When a sheet of Zr2VWSe8 (+1.2% biaxial strain in its plane) is calculated with DFT-PBE (remark: not the ground state; doubtful), the maximum local spin moment is 1.602 μ_B.